Computed values

formula & symmetry & system & functional & result & observed \\
\hline
NiPdSb2 & P-3m1 & wavelength: 300, thickness: 10 & DFT-PBEsol & minimum ħω_p over polarizations 4.88 eV; reflectance R at λ = 300 nm 52 %; plasmonic FOM (−Re ε/Im ε) at 300 nm 0.34; lightness L* 82; redness (a*) 3; color coordinate b* 12 & - \\
SrLaBr5 & Cc & - & DFT-r2SCAN & total magnetic moment per atom 0.00 μ_B/atom & - \\
BaMgSbAs & P4/nmm & - & DFT-r2SCAN & total magnetic moment per atom 0.00 μ_B/atom & - \\
β1-Cu3Al & Fm-3m & - & r2SCAN+rVV10 & E_f -0.18 eV/atom & Cu3Al (phase not stated): formation enthalpy -16.8 kcal/mol (298 K) \\
Na2Li2Ag2Se3 & I4mm & temperature: 300 & PET-MAD, anharmonic (SCPH), on a structure that the potential relaxed and DFT didn't & static ω_min in the supercell (SCPH, ML potential, T = 300 K) 15 cm⁻¹; static-limit frequency of the lowest-lying mode that doubles the unit cell, from SCPH at 300 K with a machine-learned force field 22 cm⁻¹; lowest static optical phonon frequency at Γ, if that mode is polar (SCPH, ML potential, 300 K) 40 cm⁻¹; anharmonicity measure σ^A at 300 K (SCPH, MLIP) 0.38; MLIP-based SCPH lattice vibrational free energy at 300 K -36.9 meV per atom; onset temperature of phonon stability (SCPH, ML potential) 0.0 K & - \\
Na3LuF6 & P-1 & - & DFT-r2SCAN & volume per atom 13.4 Å3/atom & - \\
Cs2Ba2SnTe & P21/m & - & DFT-r2SCAN & E_f -0.95 eV/atom & - \\
Pt6ZnGa & Fm-3m & - & anisotropic Eliashberg theory in r2SCAN & Tc within anisotropic Migdal-Eliashberg theory at the r2SCAN level 2.4 K & - \\
AsPTe2I2 & P3m1 & - & DFT-HSE06 & calculated min. direct gap 1.34 eV & - \\
CeSi5 & Immm & - & DFT-r2SCAN & volume per atom 17.5 Å3/atom & - \\
NaW2O6F & Cc & - & DFT-r2SCAN & total magnetic moment per atom 0.00 μ_B/atom & - \\
SrB2C2 & P4/mbm & - & r2SCAN+rVV10 & total magnetic moment per atom 0.00 μ_B/atom & - \\
ScSiTe & P-3m1 & - & DFT-r2SCAN & volume per atom 25.1 Å3/atom & - \\
CaF2 & Fm-3m & - & r2SCAN+rVV10 & crystallographic density Dx 3.26 g/cm3; E_hull (compound itself excluded from the hull) -1385 meV per atom; E_coh 5.62 eV/atom & density 3.18 g/cm³ (natural), cohesive energy 370 kcal/mol (total bonding energy per mole of formula units) \\
NaAlMo2O8 & C2/c & - & DFT-r2SCAN & crystallographic density Dx 3.66 g/cm3; E_hull (compound itself excluded from the hull) -2 meV per atom; E_coh 5.63 eV/atom & density 3.638 g/cm³ (monoclinic, theoretical density from crystal structure) \\
LiAlC & R-3m & - & DFT-r2SCAN & volume per atom 10.3 Å3/atom & - \\
SbB5O8F2 & Cmc21 & - & GW (G₀W₀@r2SCAN) & calculated E_gap 7.77 eV & - \\
YTaO4 & Cmc21 & - & DFT-r2SCAN & low-frequency dielectric constant 29.9 & - \\
BeAs9 & P3m1 & - & DFT-r2SCAN & solar absorptance αs (flat surface) 55 %; plasmonic FOM (−Re ε/Im ε) at 633 nm 0.00; reflectance R at λ = 633 nm 42 %; daylight transmittance at a film thickness of 10 nm 28 %; variation of reflectance R with polarisation at 633 nm 3 points; mean interband contribution to Im ε between 800 and 2500 nm 20.8 & - \\
ScGa2N3 & Cmc21 & - & DFT-HSE06 & E_f -0.93 eV/atom & - \\
ThPt3B & P4mm & - & isotropic Eliashberg theory in PBEsol & Tc (isotropic Migdal–Eliashberg) 0.5 K & - \\
LiCrSe2 & I41/amd & - & r2SCAN+rVV10 & largest atomic magnetic moment 2.94 μ_B; volume magnetization μ0M 0.48 T; absolute DOS spin polarization at EF 99 %; E(lowest non-FM order) − E(FM) 5 meV per magnetic atom & - \\
LuUC2 & R-3m & - & DFT-PBEsol & average linear CTE at 300 K from full quasi-harmonic PBEsol calculations 5.3 ×10⁻⁶ K⁻¹; PBEsol percentage of the other modes' thermal expansion cancelled at 300 K by phonons that stiffen on expansion 0.0 % & - \\
gamma-SnF2 & P41212 & - & r2SCAN+rVV10 with independent particles and HSE06's gap, at 589 nm & optical birefringence at λ = 589 nm (provided ħω is below the direct bandgap) 0.031; index of refraction at λ = 589 nm (if hν is below the direct bandgap) 1.90 & - \\